{"formula": "manganese sulfide", "sg": "R-3m", "xc": "DFT (PBE)", "highest spin magnetic moment among all atomic sites [μB]": 4.077, "experiment": "MnS (α, Fm-3m): ordered moment = 5 μB (for Mn, 4.2 K)"}
{"formula": "magnesium metagermanate", "sg": "P4mm", "case": "under 1.5 GPa", "xc": "DFT-LDA", "average electron effective mass [m_e]": 0.25}